According to HSE06, S migration by the vacancy mechanism in InGaAs2 (ordered zinc-blende, on As's site, paired with a vacancy of As, charge +2) (remark: The search reached its limit of time before it had tried every likely hop, so a lower path is likelier than usual; The guest and the vacancy have formal charges of one sign, so they may repel, and be kept together only by the definition; this method missed its lab check) has an E_mig for diffusion along [0 1 0] of 2.32 eV.
According to r2SCAN, a B_Ga-Cd_Ga pair in α-GaN has an E(d = 4.5 Å) − E(nearest pair) for q = -1 (lowest found) of 0.22 eV.
At the r2SCAN level, V_Hf⁰ in NASICON-type As₃Hf₂NaO₁₂ (Hf-rich) shows a formation energy of 18.36 eV.
At the r2SCAN+rVV10 level, the (110) surface of Sr5In2P6 [Pbam] (ending in half a plane of Sr over In, from the bulk band edges) shows an electron affinity (EA) of 2.51 eV.